Simulation summary

Q: What does PBEsol give for Hg4MnTe4Se (I-4, #82)?
A: The B_0 is 44 GPa.

Task: estimate the r2SCAN result for La2Ir4ZnGe3 (P-4m2, #115).
Answer: B_0 158 GPa

Q: What does r2SCAN give for CaCu2Sn2 (C2/m, #12)?
A: The B_0 is 69 GPa.

Task: estimate the r2SCAN result for V2FeGe (Ama2).
Answer: B_0 172 GPa

Task: estimate the r2SCAN result for CsPrZnTe3 (Cmcm, #63).
Answer: B_0 18 GPa

Q: What does r2SCAN give for Mn7Fe (P4/mmm, #123)?
A: The B_0 is 89 GPa.

Q: What does r2SCAN give for Ni3Cu4Zn (P4/mmm, #123)?
A: The B_0 is 181 GPa.

Q: What does r2SCAN give for mu-Ta7Fe6?
A: The B_0 is 202 GPa.

Task: estimate the r2SCAN+rVV10 result for KCrO2 (P63/mmc, #194).
Answer: B_0 133 GPa

Task: estimate the r2SCAN result for Li3LaP2 (P-3m1, #164).
Answer: B_0 59 GPa

Task: estimate the r2SCAN+rVV10 result for InGa2AlO6 (C2/c, #15).
Answer: B_0 186 GPa

Q: What does r2SCAN+rVV10 give for Fe5Si (P-3m1, #164)?
A: The B_0 is 177 GPa.

Q: What does r2SCAN give for K2Mg2ZnO4 (C2/c)?
A: The B_0 is 61 GPa.

Task: estimate the r2SCAN result for Fe7Ti5O18 (P1, #1).
Answer: B_0 195 GPa

Task: estimate the r2SCAN+rVV10 result for CaNi2Zn3 (P6/mmm, #191).
Answer: B_0 103 GPa

Q: What does r2SCAN+U give for K2Fe2O(BO3)2 (P321, #150)?
A: The B_0 is 48 GPa.